trigonal Co$_2$GaGe$_2$ [P$\bar{3}$m1] | LDA | enthalpy of formation: -0.23 eV per atom
VW2GeSi5 [I4mm] | LDA (remark: doubtful: it includes the strain energy of another functional's geometry) | enthalpy of formation: -0.40 eV per atom
KV2Br5Cl [Cm] | r²SCAN | enthalpy of formation: -1.58 eV per atom
hexagonal MgPdGa [P$\bar{6}$2m] | PBEsol | enthalpy of formation: -0.58 eV per atom
Zr3Ir [Pm-3n] | PET-OMat-S (machine-learned potential) | enthalpy of formation: -0.47 eV per atom
MnFeAl2 [Fm-3m] | PBEsol | enthalpy of formation: -0.27 eV per atom
rhombohedral CoNi$_3$Cu$_3$ [R3m] | SevenNet-0 (machine-learned potential) | enthalpy of formation: 0.05 eV per atom
trirutile ZnTa$_2$O$_6$ | r2SCAN+D3(BJ)-ATM | enthalpy of formation: -2.80 eV per atom
tetragonal Sr$_3$CaZn$_2$ [P4mm] | PBEsol | enthalpy of formation: -0.12 eV per atom
tetragonal La$_4$In$_2$O [I4/mmm] | HSE06 | enthalpy of formation: -1.19 eV per atom
orthorhombic ZrGeSSe$_3$ [Cmc2$_1$] | PET-OMat-S+D3(BJ) (machine-learned potential) | enthalpy of formation: -0.84 eV per atom
rhombohedral Cs$_4$Na$_4$Tl$_4$BiSb$_3$ [R3m] | HSE06 | enthalpy of formation: -0.34 eV per atom